DFT results

Calculations on an unsupported 6-cation-layer HfO2 (110) slab cleaved from the tetragonal P42/nmc phase (indexed using lattice constants 3.6 × 3.6 × 5.2 Å, O-to-N exchange, 1 × (3 O out, 2 N in) per face per lateral cell of 26 Å²) with r2SCAN+rVV10 (remark: not checked against measurements; it may have no barrier to the lower form; only metastable) yield an effective CN in cation plane 1, numbered from the surface inward and averaged over both faces of 4.9, an effective CN in cation plane 2, numbered from the surface inward and averaged over both faces of 6.3 and an effective CN in cation plane 3, numbered from the surface inward and averaged over both faces of 6.6.